Rb3LaPu2O9 (No. 156) / r2SCAN / net magnetic moment μ: 0.13 μB per atom
Ba2Pt2Zn (No. 43) / r2SCAN / unscreened free-electron (Drude) plasma energy: 2.43 eV / minimum Drude plasma frequency over polarization directions: 2.05 eV / ħω of the lowest plasmon: 9.39 eV / LSPR quality factor −ε′/ε″ (λ = 633 nm): 0.14 / solar absorptivity of the opaque material: 48 % / daylight transmittance of a 10 nm film: 41 %
LaRh3Ge2 (No. 74) / r2SCAN / average La Bader charge: 1.60 e / average Rh Bader charge: -0.63 e / average Ge Bader charge: 0.14 e
Sc3Pd12Bi (P4/mmm) / r2SCAN / average interband contribution to Im(ε) in the 800–2500 nm range: 30
MgNi3Si2 (No. 191) / r2SCAN / volume: 12.8 Å3/atom
CaNi2CuGa4 (No. 166) / r2SCAN / CIELAB lightness L*: 75 / CIELAB a*: 0.00 / CIELAB yellow-blue coordinate b*: 4 / C* value in CIELAB color space: 4
C14H24Cl2N4O10 (P-1) / r2SCAN+rVV10 / elastic constant C11: 64.9 GPa / elastic constant C12: 16.7 GPa / elastic constant C13: 10.9 GPa / elastic constant C22: 22.9 GPa / elastic constant C23: 11.8 GPa / elastic constant C33: 34.4 GPa
CaMo2O2(PO4)2 (No. 15) / HSE06 / theoretical band gap Eg: 1.64 eV
GeAs4Te7 (No. 164) / r2SCAN+rVV10 / effective mass of conduction electrons within the a–b plane: 0.10 mₑ / electron m* (∥ c): 0.31 mₑ
KNb(PO4)2 (No. 15) / r2SCAN / 3p-projected electron count per K site in the occupied bands: 6.0 / DOS-weighted average of E − E_VBM over occupied K 3p states: -10.54 eV / 4d-projected electron count per Nb site in the occupied bands: 2.5 / DOS-weighted average of E − E_VBM over occupied Nb 4d states: -4.56 eV / 3p-projected electron count per P site in the occupied bands: 1.1 / DOS-weighted average of E − E_VBM over occupied P 3p states: -4.80 eV
stannite CuZn2InSe4 / r2SCAN / average Cu Bader charge: 0.42 e / average Zn Bader charge: 0.82 e / average In Bader charge: 1.13 e / average Se Bader charge: -0.80 e
TaFeIrGa (No. 216) / r2SCAN / ΔHf: -0.44 eV per atom
BaLaCl4 (No. 15) / r2SCAN+rVV10 / nearest-neighbour La–Cl distance: 2.98 angstrom / nearest-neighbour Ba–Cl distance: 3.14 angstrom
Cu3Ni(OH)6Br2 (No. 166) / r2SCAN+U / mean atoms-in-molecules (AIM) basin volume for Cu: 10.3 Å³ / mean atoms-in-molecules (AIM) basin volume for Ni: 9.7 Å³ / mean atoms-in-molecules (AIM) basin volume for O: 13.4 Å³ / mean atoms-in-molecules (AIM) basin volume for H: 2.1 Å³ / mean atoms-in-molecules (AIM) basin volume for Br: 31.7 Å³
La3Co2(CN)2N (No. 139) / r2SCAN / average La Bader charge: 1.69 e / average Co Bader charge: 0.28 e / average C Bader charge: -0.35 e / average N Bader charge: -1.65 e
SrCu2In3 (No. 63) / r2SCAN / zz component of the Sr electric-field-gradient tensor in its principal axis system: 2.33 ×10²¹ V/m² / EFG asymmetry parameter η at the Sr site: 0.42 / Sr quadrupolar coupling constant CQ (absolute value): 17.2 MHz / highest Sr NQR frequency: 2.82 MHz / zz component of the Cu electric-field-gradient tensor in its principal axis system: -1.45 ×10²¹ V/m² / EFG asymmetry parameter η at the Cu site: 0.41
Hf10NbAlSb4 (No. 97) / r2SCAN / zz component of the Nb electric-field-gradient tensor in its principal axis system: 1.03 ×10²¹ V/m² / EFG asymmetry parameter η at the Nb site: 0.00 / Nb quadrupolar coupling constant CQ (absolute value): 8.00 MHz / highest Nb NQR frequency: 1.33 MHz / zz component of the Al electric-field-gradient tensor in its principal axis system: -1.28 ×10²¹ V/m² / EFG asymmetry parameter η at the Al site: 0.00
Cs3Ta2AsS11 (No. 14) / r2SCAN+rVV10 shifted to the HSE06 gap / refractive index n (λ → ∞): 2.31 / optical dielectric constant: 5.34 / optical constant n at 589 nm: 2.47 / birefringence in the long-wavelength limit: 0.215 / birefringence Δn at 589 nm: 0.292 / Abbe value: 9.5
Ca2Rh5GeSi2 (No. 127) / r2SCAN / 4d-projected electron count per Rh site in the occupied bands: 8.6 / barycentre of the filled part of the Rh 4d band referenced to the Fermi energy: -2.74 eV / 4s-projected electron count per Ge site in the occupied bands: 1.5 / barycentre of the filled part of the Ge 4s band referenced to the Fermi energy: -9.15 eV / 4p-projected electron count per Ge site in the occupied bands: 2.9 / barycentre of the filled part of the Ge 4p band referenced to the Fermi energy: -3.53 eV
LiCa2ScTe4 (No. 10) / r2SCAN+rVV10 shifted to the HSE06 gap / theoretical energy difference ΔE (absorption onset minus band gap): 0.65 eV / direct optical absorption onset E_onset at 10 μm⁻¹: 2.52 eV / direct-transition absorption coefficient α(589 nm): 0.74 per μm / theoretical maximum power conversion efficiency of a 0.5 μm thick solar cell from direct absorption: 18.8 %
Cr3Si4 (No. 139) / r2SCAN / 400–700 nm absorption cross section per volume of a sphere in water in the small-particle limit: 8.1 μm²/μm³ / 700–1350 nm absorption cross section per volume of a sphere in water in the small-particle limit: 4.3 μm²/μm³
Mg6InSn2 (No. 71) / r2SCAN / average Mg Bader charge: 1.22 e / average In Bader charge: -2.44 e / average Sn Bader charge: -2.44 e
CaSc2PaS6 (No. 146) / r2SCAN / nearest-neighbour Sc–S distance: 2.55 angstrom / nearest-neighbour Pa–S distance: 2.74 angstrom / nearest-neighbour Ca–S distance: 2.79 angstrom
Zn2VN3 (Cmc21) / r2SCAN / average electron effective mass: 0.87 mₑ